First-principles data

With DFT (r2SCAN), we obtain for an O atom (bonded to 2 Ga and 1 Zn; 3.71 Å from the defect) at interstitial H (charge +1; as a hydroxyl; nearest metals In at 2.5 Å, Zn at 2.6 Å, In at 2.6 Å, Zn at 2.7 Å and Ga at 2.9 Å) in a-InGaZnO<sub>4</sub> at a low density of 5.53 g/cm³ (remark: such values missed their lab check; a learned potential made the glass; includes a lasting rearrangement of the glass) a ¹⁷O C_Q of 4.84 MHz and a quadrupolar asymmetry parameter η<sub>Q</sub> of 0.32.